Task: estimate the vdW-DF3-opt1 result for Hg1 Mg1 P4 Pb1 Sn1 [I-4].
Answer: ΔH_mix relative to MgHgSn2P4 (I-4) and MgHgPb2P4 (I-4) 0.316 meV atom⁻¹